First-principles data

Ti2ZrCaO7 (C2/c, No. 15)
functional: r2SCAN
electron effective mass m_n* (density of states): 8.4 m_0
N_c at room temperature: 6.2e+20 per cm³
energy offset of the second conduction band from the first: 0.00 eV
hole effective mass m_p*: 3.0 m_0
m*_DOS,h: 2.4 m_0
valence band effective density of states N_v at room temperature: 9.6e+19 per cm³

PdCrO4 (Cmmm)
functional: r2SCAN
electron effective mass m_n* (density of states): 3.6 m_0
N_c at room temperature: 1.7e+20 per cm³
energy distance to the next-lowest conduction band with the same spin orientation: 0.22 eV
hole effective mass m_p*: 1.2 m_0
m*_DOS,h: 2.0 m_0
valence band effective density of states N_v at room temperature: 7e+19 per cm³

VInCl4 (C2/c, No. 15)
functional: r²SCAN+U+rVV10
electron effective mass m_n* (density of states): 5.2 m_0
N_c at room temperature: 3e+20 per cm³
energy distance to the next-lowest conduction band with the same spin orientation: 0.00 eV
energy separation to the opposite-spin conduction band minimum: 1.31 eV
hole effective mass m_p*: 1.0 m_0
m*_DOS,h: 2.0 m_0

AgK4Rb3Br8 (C2/m, No. 12)
functional: r²SCAN+rVV10
electron effective mass m_n* (density of states): 0.42 m_0
N_c at room temperature: 6.8e+18 per cm³
energy offset of the second conduction band from the first: 1.85 eV
hole effective mass m_p*: 10 m_0
m*_DOS,h: 10 m_0
valence band effective density of states N_v at room temperature: 8.4e+20 per cm³

β-BiF3
functional: r2SCAN
electron effective mass m_n* (density of states): 12 m_0
N_c at room temperature: 1.1e+21 per cm³
energy offset of the second conduction band from the first: 0.00 eV
hole effective mass m_p*: 4.0 m_0
m*_DOS,h: 9.2 m_0
valence band effective density of states N_v at room temperature: 7e+20 per cm³

C4H16Mn2N2O14P2 (P2_1/c, No. 14)
functional: r²SCAN+U+rVV10
electron effective mass m_n* (density of states): 8.8 m_0
N_c at room temperature: 6.5e+20 per cm³
energy distance to the next-lowest conduction band with the same spin orientation: 0.00 eV
m*_DOS,h: 24 m_0
valence band effective density of states N_v at room temperature: 2.9e+21 per cm³
VB1–VB2 splitting in the spin channel of the VBM: 0.00 eV

NdCrS3 (Pnma)
functional: r2SCAN
electron effective mass m_n* (density of states): 0.53 m_0
N_c at room temperature: 9.6e+18 per cm³
energy distance to the next-lowest conduction band with the same spin orientation: 0.40 eV
hole effective mass m_p*: 0.57 m_0
m*_DOS,h: 0.72 m_0
valence band effective density of states N_v at room temperature: 1.5e+19 per cm³

cubic SnCa2
functional: r2SCAN
electron effective mass m_n* (density of states): 0.93 m_0
N_c at room temperature: 2.2e+19 per cm³
energy offset of the second conduction band from the first: 1.06 eV
hole effective mass m_p*: 3.0 m_0
m*_DOS,h: 23 m_0
valence band effective density of states N_v at room temperature: 2.8e+21 per cm³

Mg2MnO5B (Pbam, No. 55)
functional: r²SCAN+U
electron effective mass m_n* (density of states): 5.2 m_0
N_c at room temperature: 3e+20 per cm³
energy distance to the next-lowest conduction band with the same spin orientation: 0.00 eV
hole effective mass m_p*: 5.4 m_0
m*_DOS,h: 12 m_0
valence band effective density of states N_v at room temperature: 1.1e+21 per cm³

hcp Kr
functional: r²SCAN+rVV10
electron effective mass m_n* (density of states): 0.45 m_0
N_c at room temperature: 7.6e+18 per cm³
energy offset of the second conduction band from the first: 2.28 eV
hole effective mass m_p*: 5.1 m_0
m*_DOS,h: 10 m_0
valence band effective density of states N_v at room temperature: 8e+20 per cm³

Hf2ON2 (P1)
functional: r2SCAN
electron effective mass m_n* (density of states): 0.71 m_0
N_c at room temperature: 1.5e+19 per cm³
energy offset of the second conduction band from the first: 0.52 eV
hole effective mass m_p*: 2.0 m_0
m*_DOS,h: 3.6 m_0
valence band effective density of states N_v at room temperature: 1.7e+20 per cm³

KNaCdO2 (C2/c)
functional: r2SCAN
electron effective mass m_n* (density of states): 0.37 m_0
N_c at room temperature: 5.6e+18 per cm³
energy offset of the second conduction band from the first: 3.36 eV
hole effective mass m_p*: 2.3 m_0
m*_DOS,h: 2.3 m_0
valence band effective density of states N_v at room temperature: 8.6e+19 per cm³

PbK6O5 (I4mm, No. 107)
functional: r2SCAN
electron effective mass m_n* (density of states): 0.55 m_0
N_c at room temperature: 1e+19 per cm³
energy offset of the second conduction band from the first: 2.57 eV
hole effective mass m_p*: 11 m_0
m*_DOS,h: 11 m_0
valence band effective density of states N_v at room temperature: 8.9e+20 per cm³

Tl2PtNp3O12 (R-3m)
functional: r2SCAN
electron effective mass m_n* (density of states): 1.9 m_0
N_c at room temperature: 6.5e+19 per cm³
energy distance to the next-lowest conduction band with the same spin orientation: 0.06 eV
energy separation to the opposite-spin conduction band minimum: 0.07 eV
hole effective mass m_p*: 2.1 m_0
m*_DOS,h: 1.6 m_0

CuAlBr3Cl (P1)
functional: r²SCAN+rVV10
electron effective mass m_n* (density of states): 0.36 m_0
N_c at room temperature: 5.5e+18 per cm³
energy offset of the second conduction band from the first: 1.18 eV
hole effective mass m_p*: 13 m_0
m*_DOS,h: 14 m_0
valence band effective density of states N_v at room temperature: 1.3e+21 per cm³

Li3GaAs2 (Ibam)
functional: r2SCAN
electron effective mass m_n* (density of states): 0.34 m_0
N_c at room temperature: 5e+18 per cm³
energy offset of the second conduction band from the first: 1.44 eV
hole effective mass m_p*: 0.48 m_0
m*_DOS,h: 1.5 m_0
valence band effective density of states N_v at room temperature: 4.5e+19 per cm³

VRuCaO6 (P-31c, No. 163)
functional: r2SCAN
electron effective mass m_n* (density of states): 8.7 m_0
N_c at room temperature: 6.5e+20 per cm³
energy distance to the next-lowest conduction band with the same spin orientation: 0.00 eV
hole effective mass m_p*: 8.8 m_0
m*_DOS,h: 11 m_0
valence band effective density of states N_v at room temperature: 9.8e+20 per cm³

V2In2O7 (Fd-3m, No. 227)
functional: r²SCAN+U
electron effective mass m_n* (density of states): 0.65 m_0
N_c at room temperature: 1.3e+19 per cm³
energy distance to the next-lowest conduction band with the same spin orientation: 0.00 eV
energy separation to the opposite-spin conduction band minimum: 0.11 eV
hole effective mass m_p*: 3.8 m_0
m*_DOS,h: 6.9 m_0

MnSr2Br6 (P2_1/c, No. 14)
functional: r²SCAN+U+rVV10
electron effective mass m_n* (density of states): 3.7 m_0
N_c at room temperature: 1.8e+20 per cm³
energy distance to the next-lowest conduction band with the same spin orientation: 0.12 eV
hole effective mass m_p*: 8.5 m_0
m*_DOS,h: 9.3 m_0
valence band effective density of states N_v at room temperature: 7.2e+20 per cm³

TiCr2Tl2Se6 (C2/m, No. 12)
functional: r²SCAN+rVV10
electron effective mass m_n* (density of states): 2.0 m_0
N_c at room temperature: 7.2e+19 per cm³
energy distance to the next-lowest conduction band with the same spin orientation: 0.07 eV
energy separation to the opposite-spin conduction band minimum: 0.07 eV
hole effective mass m_p*: 0.48 m_0
m*_DOS,h: 0.79 m_0

UCa4K2Si4O16 (P-1, No. 2)
functional: r2SCAN
electron effective mass m_n* (density of states): 32 m_0
N_c at room temperature: 4.5e+21 per cm³
energy offset of the second conduction band from the first: 0.37 eV
hole effective mass m_p*: 2.3 m_0
m*_DOS,h: 3.3 m_0
valence band effective density of states N_v at room temperature: 1.5e+20 per cm³

Ga3Cu3Te4Se2 (Cc, No. 9)
functional: r²SCAN+rVV10
electron effective mass m_n* (density of states): 0.086 m_0
N_c at room temperature: 6.3e+17 per cm³
energy offset of the second conduction band from the first: 0.49 eV
hole effective mass m_p*: 0.51 m_0
m*_DOS,h: 0.82 m_0
valence band effective density of states N_v at room temperature: 1.8e+19 per cm³

NpLiBr5 (C2/c, No. 15)
functional: r²SCAN+rVV10
electron effective mass m_n* (density of states): 12 m_0
N_c at room temperature: 1.1e+21 per cm³
energy distance to the next-lowest conduction band with the same spin orientation: 0.01 eV
hole effective mass m_p*: 15 m_0
m*_DOS,h: 7.9 m_0
valence band effective density of states N_v at room temperature: 5.6e+20 per cm³

Rb3LaSc2Se6 (C2/m)
functional: r²SCAN+rVV10
electron effective mass m_n* (density of states): 1.5 m_0
N_c at room temperature: 4.5e+19 per cm³
energy offset of the second conduction band from the first: 0.19 eV
hole effective mass m_p*: 0.79 m_0
m*_DOS,h: 1.4 m_0
valence band effective density of states N_v at room temperature: 4e+19 per cm³